Calculated properties

cubic Pd$_{16}$S$_7$ [I-43m, cubic] by r2SCAN meta-GGA => magnetic moment 0.0 μB/atom
orthorhombic Al1 Ba3 F1 H1 N1 O3 [P212121, #19] by r2SCAN+rVV10 => magnetic moment 0.0 μB/atom
tetragonal Sc$_3$Al [P4/mmm, tetragonal] by r2SCAN meta-GGA => magnetic moment 0.0 μB/atom
tetragonal CrFeSn$_4$ [I422, tetragonal] by r2SCAN meta-GGA => magnetic moment 0.0 μB/atom